Calculated properties

[HSE06 + SOC] ZnRe2O8 (zinc perrhenate) [No. 164], mobile electrons: thermoelectric power (TEP) at 900 K with doping of 1e+18 per cubic centimetre = -846 μV K⁻¹, thermoelectric power (TEP) at 900 K with doping of 1e+19 per cubic centimetre = -647 μV K⁻¹, thermoelectric power (TEP) at 900 K with doping of 1e+20 per cubic centimetre = -449 μV K⁻¹, thermoelectric power (TEP) at 900 K with doping of 1e+21 per cubic centimetre = -250 μV K⁻¹
[HSE06 + SOC] (UO2)2(C2O4)(OH)2·2H2O [P-1], holes: thermoelectric power (TEP) at 900 K with doping of 1e+18 per cubic centimetre = 765 μV K⁻¹, thermoelectric power (TEP) at 900 K with doping of 1e+19 per cubic centimetre = 566 μV K⁻¹, thermoelectric power (TEP) at 900 K with doping of 1e+20 per cubic centimetre = 368 μV K⁻¹, thermoelectric power (TEP) at 900 K with doping of 1e+21 per cubic centimetre = 163 μV K⁻¹
[HSE06 + SOC] barium lanthanum gold sulfide BaLaAuS3 [No. 63], free holes: thermoelectric power (TEP) at 900 K with doping of 1e+18 per cubic centimetre = 720 μV K⁻¹, thermoelectric power (TEP) at 900 K with doping of 1e+19 per cubic centimetre = 522 μV K⁻¹, thermoelectric power (TEP) at 900 K with doping of 1e+20 per cubic centimetre = 330 μV K⁻¹, thermoelectric power (TEP) at 900 K with doping of 1e+21 per cubic centimetre = 165 μV K⁻¹
[r2SCAN + SOC] Ag2S (disilver sulfide) [No. 63], free holes: thermoelectric power (TEP) at 900 K with doping of 1e+18 per cubic centimetre = 774 μV K⁻¹, thermoelectric power (TEP) at 900 K with doping of 1e+19 per cubic centimetre = 577 μV K⁻¹, thermoelectric power (TEP) at 900 K with doping of 1e+20 per cubic centimetre = 380 μV K⁻¹, thermoelectric power (TEP) at 900 K with doping of 1e+21 per cubic centimetre = 192 μV K⁻¹